Calculated properties

1. CaHg$_{2}$O$_{2}$ (Cmc2$_{1}$, no. 36): HSE06 calculated minimum direct band gap 2.66 eV
2. Na$_{5}$Li(C$_{2}$O$_{4}$)$_{3}$ (P$\bar{1}$, no. 2): HSE06 calculated minimum direct band gap 4.90 eV